First-principles data

Within DFT (r2SCAN), interstitial N at the Σ3 (112)[1-10] symmetric tilt grain boundary in CsCl-type NiAl (most stable interstitial site, one solute atom per 0.80 nm²) (remark: not checked against measurements) is found to have a segregation energy relative to an interstitial site in bulk NiAl (negative = favourable) of -0.69 eV. Within DFT (r2SCAN), NiAl(110) / SiO2(0001) α-quartz (O-terminated) coincidence interface containing interstitial H (most stable interstitial site, 1.74 nm² per solute atom, 15:8 coincidence of surface unit cells, 30° in-plane rotation, strain in SiO2 of 2.9% and 0.8%) (remark: not checked against measurements; an idealized interface, with no sites tried inside the SiO2; the partner has distorted) is found to have a segregation energy relative to an interstitial site in bulk NiAl (negative = favourable) of -1.51 eV.